Simulation summary

crystal & system & theory & remark & result \\
\hline
a-SiO₂ surface at a coverage of 4.1 OH/nm² & band of the antisymmetric Si-C stretch of CH3 bonded to Si (mixed with the skeletal bend at Si bonded to two C and two O; rock of CH3 bonded to Si; one mode per cell) at the reacting site after the step O-H* + O-SiMe2(NMe2)* → (O)2SiMe2* + HNMe2 (earlier: SiMe2(NMe2)2 binds at O-H and loses NMe2 as HNMe2), cell area 1.5 nm² & PBEsol & not checked against measurements; one small patch, and a learned potential made the glass; the product may have lower forms; rough, from few k-points & infrared intensity (per cell, summed over both in-plane directions) 190 km/mol \\
H-passivated Si(100)-2×1 surface made up of H–Si–Si–H dimers & band of the bend of SiH bonded to three Si (2 modes per cell) at the reacting site after the step Si-H* + HfCp(NMe2)3 → Si-Hf(C5H5)(NMe2)2* + HNMe2, cell area 1.2 nm² & PBEsol & not checked against measurements; the product may have lower forms & infrared intensity (per cell, field normal to the surface) 0.2 km/mol \\